Computed values

ordered InSe$_{0.25}$S$_{1.75}$ [Cm, #8] by rVV10 -> mean Se NN distance 2.250 Å, mean S NN distance 2.387 Å
AgGaP$_2$Se$_5$S [P1, #1] by HSE06+D3 -> mean Se NN distance 2.191 Å
CsTl$_2$NbTe$_2$Se$_2$ [Fmm2, #42] by DFT-HSE06 -> mean Se NN distance 2.368 Å
Ga$_2$TeSe$_4$ [C2/m, #12] by r2SCAN+D3(BJ) -> mean Se NN distance 2.409 Å, mean Te NN distance 2.818 Å
Rb2BaCd2Se3S [Cm] by DFT-HSE06 -> mean Se NN distance 2.638 Å, mean S NN distance 2.642 Å
Sn$_2$SiTeSe$_2$S [Cm, #8] by DFT-HSE06 -> mean Se NN distance 2.248 Å, mean Te NN distance 2.548 Å
Ba$_4$V$_2$Se$_5$S$_3$ [P1, #1] by DFT-r2SCAN -> mean Se NN distance 2.342 Å
Ag$_2$Se$_2$S [C2/m, #12] by DFT-r2SCAN -> mean Se NN distance 2.303 Å